[HISS] bixbyite indium(III) oxide, Se_O center, total magnetic moment 1 μB for q = +5 and 0 μB for q = +4 (remark: it has rearranged away from the named sites; one charge is never the lowest (negative U); an unsure charge correction; the host itself traps this carrier about as well; this method missed its lab check): (4+/5+) thermodynamic transition level above the valence band edge = 0.55 eV, (4+/5+) thermodynamic transition level below the conduction band edge = 2.99 eV
[ωB97X-D3(BJ)] reactant complex of the gas-phase oxidative addition Ru(tmm)(CO)2 + H2S → RuH(tmm)(SH)(CO)2, singlet; tmm: trimethylenemethane: d(S–H) for the bond broken by the reaction = 1.34 Å, S-H MBO (bond broken on reaction) = 0.95, r_Ru–S (bond formed during the reaction) = 2.38 Å, Ru-S Mayer bond order (bond formed by the reaction) = 0.59, r_Ru–H (bond formed during the reaction) = 3.09 Å, Ru-H Mayer bond order (bond formed by the reaction) = 0.00
[rev-vdW-DF2 with HSE06 band edges] ZnTe (space group F-43m), Pb on Zn's site, with the pure elements as reservoirs (remark: not checked against measurements): ΔH_f (E_F = E_VBM + E_g/2) = 1.64 eV, stable charge state q at midgap E_F = 0.00 e
[PBEsol on HSE06 geometries] wurtzite AlN (space group P63mc), vanadium (V, which isn't a vacancy) on Al's site, charge 0, spin 1, about C3v symmetry, nucleus: N with 3 Al at 1.87 to 1.89 Å and 1 V at 1.97 Å, 1.97 Å from the atom with the most spin, mean of 3 alike: ¹⁴N Fermi contact hyperfine constant = -2.92 MHz, dipolar hyperfine coupling T of ¹⁴N (A∥ = A_iso + 2T) = -0.45 MHz, C_Q(¹⁴N) = -0.08 MHz, N↑ − N↓ in the atom's Voronoi cell = 0.026 electrons
[r2SCAN+rVV10//rev-vdW-DF2] atomic H adsorbed on Si-terminated tetragonal MoSi2(112) precovered with 3.6 (Cp) per nm², simulation cell of 1.65 nm² in the surface plane (remark: the same calculation in rev-vdW-DF2 missed its lab check on clean surfaces; the search may have missed a lower arrangement of the layer; the clean surface's cell may differ in width): change in E_ads with respect to the pristine surface (positive = less strongly bound) = 0.33 eV
[r2SCAN] α-beryllium oxide, Vac_O center, M_tot = 1 μ_B at q = -3, M_tot = 0 μ_B at q = -4, metastable state at q = -3 (remark: one charge is never the lowest (negative U); the same atoms are lower as another defect; an unsure charge correction; the carrier changes its orbital on the way; one vibration describes it poorly; such barriers missed their lab check, and real ones can be far lower): classical barrier to electron trapping by the defect in charge state -3, from configuration-coordinate curves = 0.24 eV, activation barrier for capture of an electron at charge -3, Marcus model = 0.18 eV
[r2SCAN on HSE06 geometries] HZO (HfZrO₄) (space group Pc), nearest-neighbor W_Hf–Vac_O pair, polar orthorhombic phase, Hf and Zr in alternate (001) planes, charge -1, spin 1/2, on the O site with 1 Hf and 2 Zr at a mean 2.11 Å, about C1 symmetry, nucleus: Zr with 6 O at 2.02 to 2.27 Å, 3.1 Å from the atom with the most spin (remark: this charge is never the stable one; the ground state is unsure): N↑ − N↓ in the atom's Voronoi cell = -0.001 electrons
[rev-vdW-DF2//r2SCAN+rVV10] freestanding MoSe₂ monolayer with adsorbed O₃, adsorbed as the whole molecule, 0.66 per square nanometre (remark: not checked against measurements; the gap nearly closes, so it's sensitive to the cell and method): E_slab+ads − E_slab − E_ads,free = -0.32 eV